Compound & Space group & Theory & Calculated minimum direct band gap [eV] \\
\hline
orthorhombic cerium gallate & Pnma & HSE & 3.38 \\